We ran HSE06 on TaRu4Al3 (P4/mmm) and found that its formation energy is -0.93 eV/atom.
When Pb4Cu4TeSSe4 (P-1, no. 2) (on the lattice of Ba4Cu4TeSSe4) is calculated with HSE06, the theoretical smallest direct gap is 0.551 eV.
When Zr5Ni2Ag (P-4m2, no. 115) is calculated with PBEsol, the density of states within about 0.2 eV of the Fermi level is 0.888 states/eV per atom.
When In2AsP (P4/mmm, no. 123) is calculated with LDA, the density of states within about 0.2 eV of the Fermi level is 0.602 states/eV per atom.